First-principles data

With LAK on r2SCAN geometries, we obtain for an O atom (bonded to 2 In and 2 Zn; 3.00 Å from the defect) at an O vacancy holding one H (charge -1; as H on metal; the missing O was bonded to 1 In and 3 Zn; nearest metals Zn at 1.3 Å, In at 2.0 Å, Zn at 2.1 Å, Zn at 2.3 Å and Zn at 3.1 Å) in amorphous In-Zn oxide (In:Zn = 1:3) (remark: such values missed their lab check; a learned potential made the glass; it may ionize in a larger cell; metals trap two of the electrons, and in HSE06 such forms are almost never as stable as charge +1) a quadrupole coupling C_Q of ¹⁷O of 3.75 MHz.